Simulation summary

At the HSE06-D3(BJ)//r2SCAN+rVV10 level, the reaction Cl* + H* → HCl(g) (recombinative desorption) at neighbouring atoms of two dimers in one row (Ge-Cl and Ge-H) on (001)-(2×1) surface of Si0.5Ge0.5 strained to silicon (−2.0%), hydrogen-terminated away from the reaction site (cell cross-section 2.36 nm² parallel to the surface) (remark: r2SCAN+rVV10 missed its lab check on barriers; a state with two lone dangling bonds may have a lower, spin-polarized form; no saddle was found; one random arrangement of the alloy) shows an activation barrier of 2.48 eV and an overall barrier (largest rise from any state to a later one, desorption included) of 2.48 eV.

According to r2SCAN+rVV10, the reaction N-H* + MgCp2 → N-Mg(C5H5)* + CpH (first ligand exchange) on 2×1-reconstructed silicon (100) surface with each dimer capped by one NH2 and one H, every NH2 at the same end along the row (calculated in a cell of 1.18 square nanometers) (remark: this method missed its lab check on barriers) has an activation barrier (from the adsorbed state) of 0.83 eV, a transition-state energy (relative to the separated reactants) of -0.10 eV, a reverse barrier (from the adsorbed products) of 0.33 eV and an overall barrier (largest rise from any state to a later one, desorption included) of 0.89 eV.

At the RPBE//r2SCAN+rVV10 level, the etch step *Al + *OH + HF(g) + NH3(g) → *Al-F + H2O(g) + NH3(g) (HF turning OH into H2O, with NH3 as the proton's relay) on amorphous Al2O3 surface with an OH density of 7.2 nm⁻² (simulation cell with a 1.11 nm² cross-section parallel to the surface) (remark: not checked against measurements; a barrierless path may exist; one patch of a glass that a learned potential made; the surface is metastable, as it has a lower form) shows an activation barrier (from the adsorbed state) of 0.21 eV, a transition-state energy (relative to the separated reactants) of -0.62 eV, a reverse barrier (from the adsorbed products) of 0.29 eV and an overall barrier (largest rise from any state to a later one, desorption included) of 0.24 eV.

According to rev-vdW-DF2//r2SCAN+rVV10, the etch step (*N)2(*NH)SiCl + HF(g) → (*N)2(*NH)SiF + HCl(g) (HF replacing Cl) on (0001) face of beta-Si3N4 bearing 6.0 chlorine atoms and 6.0 NH groups per square nanometer (computational cell spanning 1.50 nm² in the surface plane) (remark: r2SCAN+rVV10 missed its lab check on barriers) has an activation barrier (from the adsorbed state) of 1.53 eV, a transition-state energy (relative to the separated reactants) of 1.36 eV and a reverse barrier (from the adsorbed products) of 2.10 eV.

At the RPBE//r2SCAN+rVV10 level, the reaction O-SiH2(NEt2)* + O → O-SiH(NEt2)* + OH (hydrogen abstraction by a radical; following O-H* + SiH2(NEt2)2 → O-SiH2(NEt2)* + HNEt2; the grafted Si is bonded to one O of the surface) on α-cristobalite SiO2(101) with 4.9 single silanols per nm² (1.63 nm² cell) (remark: not checked against measurements; a lower path may exist; a spin crossing wasn't calculated; the path was followed in a higher electronic state; the saddle may be that of another motion) shows an activation barrier (from the adsorbed state) of -0.03 eV, a transition-state energy (relative to the separated reactants) of 0.07 eV, a reverse barrier (from the adsorbed products) of 6.15 eV and an overall barrier (largest rise from any state to a later one, desorption included) of 5.41 eV.

According to rev-vdW-DF2//r2SCAN+rVV10, the reaction AcOH → OAc* + H* (by O-H scission; AcOH = acetic acid) on bare Cu(111) (0.88 nm² cell) (remark: r2SCAN+rVV10 missed its lab check on barriers) has an activation barrier (from the adsorbed state) of 0.71 eV and a transition-state energy (relative to the separated reactants) of 0.24 eV.

According to HSE06-D3(BJ)//r2SCAN+rVV10, the reaction C6H11O* + H2 → C6H12O + H* at a full inhibitor layer of 3-hexyne (bound by hexyne + H* → C6H11*; 2.7 per nm²) on amorphous TiO2 surface with an OH density of 4.1 nm⁻² (cell footprint 1.46 nm²) (remark: r2SCAN+rVV10 missed its lab check on layers' densities and losses; one patch of a glass that a learned potential made) has an activation barrier (from the adsorbed state) of 1.56 eV, a transition-state energy (relative to the separated reactants) of 1.47 eV, a reaction energy (from the separated reactants to the adsorbed products) of 1.12 eV, a reaction energy (from the separated reactants to the separated products) of 2.08 eV and a desorption energy of the gaseous product of 0.96 eV.

At the HSE06-D3(BJ)//r2SCAN+rVV10 level, the reaction O-H* + Si(OEt)4 → O-Si(OEt)3* + EtOH (first ligand exchange) on hydroxylated monoclinic HfO2(-111) with 2.3 terminal and 2.3 bridging OH/nm² (cell cross-section 1.31 nm² parallel to the surface) (remark: r2SCAN+rVV10 missed its lab check on barriers) shows an activation barrier (from the adsorbed state) of 0.67 eV, a transition-state energy (relative to the separated reactants) of -2.00 eV, a reverse barrier (from the adsorbed products) of 0.69 eV and an overall barrier (largest rise from any state to a later one, desorption included) of 0.90 eV.

At the rev-vdW-DF2//r2SCAN+rVV10 level, the reaction Ru(EtCp)2 → C14H17Ru* + H* (dissociative adsorption) on Ru(0001)-(2×2)-O surface (0.25 ML, hcp sites) (cell cross-section 1.01 nm² parallel to the surface) (remark: r2SCAN+rVV10 missed its lab check on barriers) shows an activation barrier (from the adsorbed state) of 0.99 eV, a transition-state energy (relative to the separated reactants) of -0.26 eV, a reverse barrier of 0.19 eV and an overall barrier (largest rise from any state to a later one) of 0.99 eV.

At the r2SCAN+rVV10 level, the etch step (*Ge)2(*GeCl)GeCl + Cl2(g) → (*Ge)2GeCl2 + *GeCl2 (Cl2 breaking the Ge-Ge dimer bond) on mono-Cl-terminated Ge(100)-(2×1) (one Cl bonded to each dimer atom) (simulation cell with a 1.28 nm² cross-section parallel to the surface) (remark: this method missed its lab check on barriers; a lower path may exist; its electronic state is in doubt) shows an activation barrier (from the adsorbed state) of 1.07 eV, a transition-state energy (relative to the separated reactants) of 0.89 eV, a reverse barrier of 2.63 eV and an overall barrier (largest rise from any state to a later one) of 1.07 eV.

At the rev-vdW-DF2//r2SCAN+rVV10 level, the reaction H2(g) + Cl* → H* + HCl(g) (exchange with a surface group; the two bonds swap partners) at a surface Si atom on otherwise H-covered 4H-SiC(11-20) (a neighbouring C bears H, 1.07 nm² cell) (remark: not checked against measurements) shows an activation barrier (from the adsorbed state) of 2.23 eV, a transition-state energy (relative to the separated reactants) of 2.17 eV and a reverse barrier (from the adsorbed products) of 1.38 eV.

According to HSE06-D3(BJ)//r2SCAN+rVV10, the etch step SF6(g) → F (on 1 Zr) + F (on 2 Zr) + SF4 (on 1 Zr), where the SF4 is held only through its F, with no bond from its S to the surface (SF6 breaking its S-F bond) on bare m-ZrO2(-111) surface (simulation cell with a 1.33 nm² cross-section parallel to the surface) (remark: not checked against measurements; its electronic state is in doubt; the path was followed in a higher electronic state) has an activation barrier (from the adsorbed state) of 2.58 eV, a transition-state energy (relative to the separated reactants) of 2.19 eV, a reverse barrier of 2.03 eV and an overall barrier (largest rise from any state to a later one) of 2.58 eV.

At the optB88-vdW//r2SCAN+rVV10 level, the reaction Ru(PhEt)(Et-chd) → C16H21Ru* + H* (by C-H scission; Ru(PhEt)(Et-chd) = (1-ethyl-1,4-cyclohexadiene)(ethylbenzene)ruthenium) on pristine Pt(111) (cell footprint 1.07 nm²) (remark: r2SCAN+rVV10 missed its lab check on barriers; crowded by its periodic images; its electronic state is in doubt; the adsorbed molecule has a nearly broken bond) shows an activation barrier (from the adsorbed state) of 0.99 eV.

At the RPBE//r2SCAN+rVV10 level, the reaction SiH3* + H* → SiH4(g) (recombinative desorption) at an adatom and the nearest rest atom (N-SiH3 and Ga-H) on (2×2) N-adatom reconstruction of GaN(0001) (otherwise H-covered) (cell cross-section 1.05 nm² parallel to the surface) (remark: r2SCAN+rVV10 missed its lab check on barriers) shows an activation barrier of 2.77 eV, a reverse barrier (from the adsorbed products) of 0.02 eV and an overall barrier (largest rise from any state to a later one, desorption included) of 2.77 eV.

At the rev-vdW-DF2//r2SCAN+rVV10 level, the reaction O-H* + MoO2Cl2 → O-MoO2Cl* + HCl (first ligand exchange) on OH-covered wurtzite ZnO(0001) with 5.6 bridging OH groups per nm² (cell cross-section 1.08 nm² parallel to the surface) (remark: r2SCAN+rVV10 missed its lab check on barriers; a higher saddle may lie on the way; a more strongly bound state lies off this path; other bonds change too; the polar slab has an unscreened field) shows an activation barrier (from the adsorbed state) of 1.35 eV and an overall barrier (largest rise from any state to a later one, desorption included) of 1.35 eV.

At the rev-vdW-DF2//r2SCAN+rVV10 level, the reaction O-H* + ZnEt2 → O-ZnEt* + C2H6 (first ligand exchange) on amorphous InGaZnO4 with 6.9 OH per nm² (1.16 nm² cell) (remark: r2SCAN+rVV10 missed its lab check on barriers; one patch of a glass that a learned potential made) shows an activation barrier (from the adsorbed state) of 0.53 eV, a transition-state energy (relative to the separated reactants) of -0.41 eV, a reverse barrier (from the adsorbed products) of 1.22 eV and an overall barrier (largest rise from any state to a later one, desorption included) of 0.53 eV.